According to r²SCAN, interstitial S in TiSi2 [Fddd] (another low site, S takes a site of Si and pushes that atom out, S next to 5 Ti and 7 Si, host Si displaced off the lattice sites, 0.06 Å from the nearest ideal Si site) has a shortest sulfur-titanium distance of 2.49 angstrom and a shortest sulfur-silicon distance of 2.61 angstrom.